{"formula": "TiAuAl", "sg": "P63/mmc", "case": "+1.5% biaxial strain in the (10-10) plane", "xc": "LDA+SOC", "density of electronic states g(E) within roughly 0.2 eV on either side of the Fermi level [states/eV per atom]": 0.976}
{"formula": "In4AsSb3", "sg": "I-42m", "case": "on the lattice of Ga4AsSb3", "xc": "r2SCAN", "average distance from each atom to its closest neighbor [Å]": 2.548, "average distance from the In site to its 4 nearest neighbors [Å]": 2.607}